crystal; space group; system; method; remark; result
InSb-IV; Cmcm; -; rMS-RPBEl; -; average DOS within approximately ±0.4 eV of the Fermi level 0.386 states/eV per atom
6R-TaS2; R3m; Nb substituting for Ta (site 2 of 2), 12.5% Nb; r2SCAN+rVV10; doubtful: the cells may differ in a second way, such as a distortion that only some of them made, so their differences needn't come from the stated change; average DOS within approximately ±0.4 eV of the Fermi level 0.480 states/eV per atom
Ga₂PtRh₃; P2/m; neutral vacancy on the Rh sublattice (VRh) (12-fold site), 24-atom cell; HSE06; -; average DOS within approximately ±0.4 eV of the Fermi level 0.513 states/eV per atom
W₂N₃; P6₃/mmc; Nb-on-W substitution (NbW), 1 in 16; r2SCAN; -; average DOS within approximately ±0.4 eV of the Fermi level 0.354 states/eV per atom
NiRuCaSi₂; I4̄m2; -; r2SCAN+SOC; -; average DOS within approximately ±0.4 eV of the Fermi level 0.390 states/eV per atom
FeSi-type AlPd; -; -; PBEsol+SOC; -; average DOS within approximately ±0.4 eV of the Fermi level 0.269 states/eV per atom
Ga₆ZrHf; P4/mmm; -; WC; -; average DOS within approximately ±0.4 eV of the Fermi level 0.402 states/eV per atom
Au₂ScMgSi₂; P6̄m2; -; LDA; -; average DOS within approximately ±0.4 eV of the Fermi level 0.314 states/eV per atom
D0c AlPt₃; -; Ru-on-Al substitution (RuAl), 1 in 8; r2SCAN+D3(BJ)-ATM; -; "average DOS within approximately ±0.4 eV of the Fermi level 0.596 states/eV per atom; spin polarisation near the Fermi level 7.79 %; net μ_spin per cell 4.423 μB; highest spin magnetic moment among all atomic sites 2.358 μB"
orthorhombic WP; -; In-on-W substitution (InW), 1 in 16; TM; -; average DOS within approximately ±0.4 eV of the Fermi level 0.462 states/eV per atom
L12 Pt₃Cr; -; Au-on-Pt substitution (AuPt), 1 in 24; GAM; -; "average DOS within approximately ±0.4 eV of the Fermi level 1.226 states/eV per atom; spin polarisation near the Fermi level 53.36 %; net μ_spin per cell 22.7 μB; highest spin magnetic moment among all atomic sites 3.099 μB"
Pt₂Si; P31m; vanadium-on-Pt substitution (4-fold site), 1 in 18; HSE06; -; "average DOS within approximately ±0.4 eV of the Fermi level 0.158 states/eV per atom; spin polarisation near the Fermi level 8.73 %; net μ_spin per cell 3.036 μB; highest spin magnetic moment among all atomic sites 2.221 μB"
Hf2Ge; I4/mcm; -; r2SCAN+rVV10; -; average DOS within approximately ±0.4 eV of the Fermi level 0.380 states/eV per atom
Bi₂AuY; P4/mmm; -; r2SCAN; -; average DOS within approximately ±0.4 eV of the Fermi level 0.467 states/eV per atom
AgRh₅La₈; I4̄; -; HSE06; -; average DOS within approximately ±0.4 eV of the Fermi level 0.467 states/eV per atom
Ag₃Pt; Pm3̄m; Ca-on-Ag substitution (CaAg), 1 in 24; r2SCAN; -; average DOS within approximately ±0.4 eV of the Fermi level 0.254 states/eV per atom